Simulation summary

- β-Si3N4 (P63/m), C on N's site next to C on Si's site, charge 0, spin 1/2, on the N site with 3 Si at a mean 1.73 Å, about Cs symmetry, nucleus: Si with 3 N at 1.73 to 1.75 Å and 1 C at 1.86 Å, 1.86 Å from the atom with the most spin: hybrid DFT (HSE06) local spin population from Voronoi analysis 0.016 electrons, site-projected net spin of s character (PAW sphere) -0.005 electrons, PAW-sphere p spin population of the atom -0.005 electrons, d-projected spin magnetization within the atom's PAW sphere 0.010 electrons